Calculated properties

Q: What does r2SCAN give for a neutral F vacancy (site 3 of 6) in NaCuZr2F11 in P-1 (30-atom cell)?
A: The mean outward NN displacement Δr around the defect is -0.031 Å and the maximum host-atom displacement is 2.340 Å.

Q: What does HSE06+D3(BJ) give for a neutral Ba monovacancy in Ba2Bi2Se5 in P-3m1 (relative to the pure elements, supercell of 36 atoms) (remark: doubtful: it includes the strain energy of another functional's geometry)?
A: The E_form is 7.05 eV.

Q: What does r2SCAN give for a F atom occupying an O lattice site (site 2 of 4) in Sc2ZnO4 in R3m (sublattice concentration 1/16)?
A: The length of lattice vector a is 6.239 Å, the cell parameter along the c axis is 14.95 Å, the average bond length at the dopant site (4 nearest neighbors) is 2.231 Å and the per-atom volume change ΔV/V0 is 1.264 %.

Q: What does LDA give for TiV3C2P2 (11-20) in P3m1 (7.6 Å slab)?
A: The D(E) averaged from about 0.2 eV below to about 0.2 eV above EF is 0.679 states/eV per atom.

Q: What does r2SCAN give for TaNi5 in C2/m?
A: The enthalpy of formation is -0.20 eV atom⁻¹.

Q: What does r2SCAN give for a Ta atom occupying a W lattice site in hP12-WB2 (sublattice concentration 1/16)?
A: The D(E) averaged from about 0.4 eV below to about 0.4 eV above EF is 0.251 states/eV per atom.

Task: estimate the HSE12 result for the (100) surface of Cu8Si in I4/mmm (7.5 Å film).
Answer: D(E) averaged from about 0.2 eV below to about 0.2 eV above EF 0.239 states/eV per atom

Q: What does r2SCAN give for Sr2MnTeO6 in I4/m (remark: not the ground state)?
A: The cell volume per atom is 13.0 Å³ per atom.

Task: estimate the PBEsol result for Ba2AgPd3Zn4 in C222.
Answer: enthalpy of formation -0.39 eV atom⁻¹

Task: estimate the LDA result for ZrTi2Mn (110) in P4/mmm (4.2 Å slab).
Answer: work function 4.06 eV

Q: What does LDA give for Nb2Te in P4/nmm (remark: doubtful: it includes the strain energy of another functional's geometry)?
A: The enthalpy of formation is -0.29 eV atom⁻¹.

Task: estimate the PBEsol result for a S atom occupying an O lattice site (next to 4 La) in La2Zr2O7 in Fd-3m (sublattice concentration 1/28).
Answer: computed largest energy gap near the Fermi level 3.949 eV and computed energy separation between the highest filled and lowest empty states 3.949 eV

Q: What does rev-vdW-DF2 give for the (001) surface of BaPdGe in P213 (13.5 Å film)?
A: The work function is 3.27 eV.

Q: What does HSE06 give for a neutral N monovacancy in K2NiPbN6O12 in Fm-3 (44-atom simulation cell)?
A: The computed largest energy gap near the Fermi level is 2.812 eV, the computed energy separation between the highest filled and lowest empty states is 2.812 eV, the total spin moment ms of the cell is 5 μB and the max. atomic spin moment ms is 1.643 μB.

Q: What does PBEsol give for SrPtCuAl5 (010) in Imm2 (7.3 Å slab)?
A: The work function is 3.90 eV.

Q: What does PBEsol give for Ca2PdAgP2 in Amm2?
A: The D(E) averaged from about 0.4 eV below to about 0.4 eV above EF is 0.309 states/eV per atom.

Q: What does PET-MAD-S 1.6 (machine-learned potential) give for CaIrIn4 in Pmma?
A: The cell volume per atom is 23.2 Å³ per atom.

Q: What does HISS give for HfN in P63/mmc?
A: The D(E) averaged from about 0.4 eV below to about 0.4 eV above EF is 0.087 states/eV per atom.

Q: What does PBEsol give for Ba4Bi2O in I4mm?
A: The computed band gap is 0.49 eV.

Task: estimate the PET-OMAD-S (machine-learned potential) result for Mg2AgInSe4 (010) in Cm (10.6 Å slab).
Answer: surface energy γ 0.37 J/m²

Task: estimate the PBEsol result for an As atom occupying a P lattice site (next to 4 Cu and 3 Zr) in Zr2Cu2P3 in P-1 (sublattice concentration 1/12).
Answer: substitution energy E_sub 0.69 eV

Q: What does PBEsol give for a neutral O monovacancy (3-fold site) in CaIn2TiO6 in R3 (relative to the pure elements, supercell of 40 atoms)?
A: The E_form is 4.37 eV.

Task: estimate the r²SCAN+D3(BJ) result for an isolated sheet of ordered SnS0.5Se1.5 in Cm (1L) (remark: doubtful).
Answer: E_vac − E_CBM 5.18 eV

Task: estimate the HSE06 result for PuOF in P4/nmm (remark: doubtful).
Answer: computed band gap 1.86 eV